Simulation summary

## reduced-density amorphous InGaZnO4 (ρ = 4.75 g cm⁻³), In atom (neighbours O at 2.12, 2.12 and 2.13 Å; nearest metal In at 3.25 Å; 2.36 Å from the defect) with the most spin in its sphere at an O vacancy (charge +1; the missing O was bonded to 3 In and 1 Ga; nearest metals In at 2.3 Å, Ga at 2.3 Å, In at 2.4 Å, In at 2.5 Å and In at 3.6 Å)
DFT-r2SCAN results
remark: a learned potential made the glass; this form is never the stable one in HSE06
s-orbital spin population in the atom's PAW sphere: 0.078 electrons
spin-up minus spin-down p occupancy of the atom's PAW sphere: 0.064 electrons
atomic d spin population ρd within the PAW radius: 0.008 electrons